Calculated properties

r2SCAN gives InAl2P2Bi [I-4m2] a hole effective mass (harmonic mean over directions) of 0.172 mₑ.

HSE06+D3(BJ) gives Pt3TeS5 [Cm] (-3% uniaxial strain along [010]) (remark: doubtful: the gap is so narrow that the bands may be crossed or inverted) a calculated minimum direct energy gap of 0.291 eV.

HSE06 predicts that ordered Si0.5Ge0.1Sn0.4 [I-4m2] (at 2 GPa) has a unit cell dimension a of 4.147 Å, a lattice parameter c of 29.33 Å, a theoretical density of 4.529 g/cm³, a mean distance to the closest neighbouring atom of 2.529 Å, a minimum distance from Si to its nearest neighbors of 2.450 Å and a d_max from Si to its first coordination shell of 2.566 Å.

PBEsol predicts that In3Cd2NaBa6 [Immm] has an enthalpy of formation of -0.34 eV atom⁻¹.

optB88-vdW gives Cu2HgSnSe2Te2 [Fmm2] (-0.5% uniaxial strain along [010]) a V/N of 29.1 Å^3/atom.

PBEsol predicts that 2-MnP4 has a lowest optical phonon frequency at Γ (imaginary shown as negative) of 160.5 1/cm.

PBEsol gives Zr2ScAg [Pmm2] a K0 of 91 GPa.

LDA predicts that ordered InSe0.25S0.75 [Cm] has a V/N of 26.0 Å^3/atom.

MS0 gives Sb2PS2 [C2/m] (remark: doubtful: it includes the strain energy of another functional's geometry) an enthalpy of formation of -0.10 eV atom⁻¹.

PBEsol gives ordered AlAs0.25Sb0.75 [Amm2] (at 1 GPa) a lowest optical phonon frequency at Γ (imaginary shown as negative) of 43.19 1/cm, a lattice thermal conductivity at room temperature, averaged over x, y and z of 27.67 W m⁻¹ K⁻¹ and a mean phonon thermal conductivity κph at room temperature, excluding phonon-isotope scattering of 28.11 W m⁻¹ K⁻¹.

r2SCAN gives PtNiAl2 [Cm] an electrical resistivity at 300 K of 11.2 μΩ-cm.

PBEsol gives Mg3Ca [P63/mmc] (on the lattice of Mg3Y) an electrical resistivity at 300 K of 11.7 μΩ-cm.